interstitial Y in organosilicate glass (SiCOH) with a CH3/Si ratio of 2/3, charge +2, mean over cells' lowest sites / r²SCAN (remark: this method missed its lab check; the glass is a bond-switching model) / nearest-neighbor distance of Y 2.36 Å
Br/Cu(111) at a coverage of 9.1 atoms/nm², recoil ejection of Br from the surface, kick along the outward normal to the Br atom, which has 1 Br-Cu bond to the surface and is outermost, 0.66 nm² cell at 0 K / r2SCAN+rVV10 on r2SCAN geometries (remark: the same calculation in r2SCAN missed its lab check on differences between elements' cohesive energies) / single-point removal energy of neutral Br with no geometry optimization 2.49 eV
rock salt-type Ga₀.₇₅Sc₀.₂₅N:Gd (2.08% of cations), stress-free, one quasi-random Ga35Sc12GdN48 cell / r2SCAN+rVV10 (remark: this method missed its lab check) / relative energy with respect to the wurtzite phase 464.0 meV per formula unit
gas-phase reaction Ru(allyl)2 → Ru(allyl) + allyl / PBE0-D3(BJ) (remark: not checked against measurements; a ground state's spin is unsure) / bond strength as the dissociation enthalpy at T = 298 K 302.3 kJ/mol / reaction entropy at 298 K and 1 bar 194 J/(mol K)
rutile TiO₂ codoped with 2 Ga_Ti and 2 Sb_Ti per 8 f.u., lowest arrangement found, stress-free, space group Cmmm, the ideal rutile cell's axes a ≤ b, single domain at 0 K and fixed strain / LDA (remark: the same calculation in r2SCAN+rVV10 missed its lab check; undoped rutile TiO2 comes out much too soft) / differential permittivity along c averaged over fields from −1 to +1 MV/cm 75.7 / electric-field-induced polarisation in the c direction at 1 MV/cm 6.61 μC/cm² / energy-storage density W at E = 1 MV/cm (E ∥ c) 3.21 J/cm³
AlN(0001), with NH2 on three in four of the top Al atoms and NH3 on the rest, reaction N-H* + Hf(OtBu)4 → N-Hf(OtBu)3* + tBuOH (Hf(OtBu)4 = tetrakis(tert-butoxo)hafnium), 1.00 nm² cell / ωB97M-V//r2SCAN+rVV10 (remark: r2SCAN+rVV10 missed its lab check on barriers; crowded by its periodic images; the polar slab has an unscreened field) / activation energy from the adsorbed state 1.02 eV / energy of the transition state with respect to the separated reactants -0.24 eV
an O vacancy near the interface of SiO2 on the polar faces of Al0.25Ga0.75N, 1.0 Å into the amorphous SiO2 from interface 1, the metal face, (0001), of Al0.25Ga0.75N against SiO2, total charge 0, reaction: the O vacancy + H2 → 2 H on its cations / r²SCAN (remark: one path at one site in one model; not checked against measurements) / Ea,rev 1.33 eV
wurtzite Al₀.₇₅Sc₀.₂₅N co-doped with Mg (2.08% of cation sites) and Si (2.08% of cation sites), stress-free, one quasi-random Al34Sc12SiMgN48 cell / PBEsol (remark: the same calculation in r2SCAN+rVV10 missed its lab check) / optical dielectric constant normal to the c-axis 5.20 / optical dielectric constant along the c-axis 5.48
amorphous Si3N4 with 4.3 NH2 and 4.3 NH per nm², reaction AsH3 → AsH2* + H* (with the H going to the surface's N, opening one of the surface's Si-N bonds), 1.16 nm² cell, gas at 10 Pa / transition-state theory on rev-vdW-DF2//r2SCAN+rVV10 (remark: this method missed its lab check on sticking probabilities; its edge-sharing tetrahedra may be unusually reactive; one patch of a glass that a learned potential made; the slab has a lower form) / Ea(from adsorbed state, 250 °C) in the Arrhenius rate law 1.10 eV / log10 of the rate constant from the adsorbed state in s⁻¹ at 250 °C 1.7 / decadic logarithm of the reverse reaction rate constant, k in s⁻¹, at 250 °C 5.4 / log10 of forward reaction events per site per second at 250 °C, disregarding the reverse reaction -6.8
Si₀.₅Ge₀.₅(100)-2×1 with 1 ML of H (one on every dimer atom), Zr atom (bonded to 4 Cl and H) of intact adsorbed ZrCl4, coverage 0.82 per nm² / HSE06 ΔSCF on r2SCAN+rVV10 geometries (remark: its lab check passed, but had no case like this; one random arrangement of the alloy; its calibration, in a metal, may not carry over; less sure, as electrons probably drifted into a level that the hole pulls down; less sure for a transition metal in a compound) / binding energy Eb of the zirconium 3d5/2 level with respect to the vacuum level of the surface without adsorbates (calibrated to one measured line) 187.31 eV
wurtzite GaN co-doped with Mg (25% of cation sites) and Si (25% of cation sites), stress-free, one quasi-random Ga24Mg12Si12N48 cell, single domain / r2SCAN+rVV10 (remark: this method missed its lab check) / piezo coefficient d33 4.2 pm/V / piezo coefficient d31 -1.9 pm/V / piezo coefficient d15 -2.9 pm/V / substrate-clamped piezoelectric response d33,f along c 3.14 pm/V
SiF₃N(CH₃)₂ adsorbate on the silicon-terminated (111) face of TiSi₂ in the C54 structure / r2SCAN+rVV10//rev-vdW-DF2 (remark: the same calculation in rev-vdW-DF2 missed its lab check) / Ead (negative = bound) -0.54 eV / formation energy w.r.t. CH₄(g), NH₃(g), SiH₄(g), HF(g) and H₂(g) -3.20 eV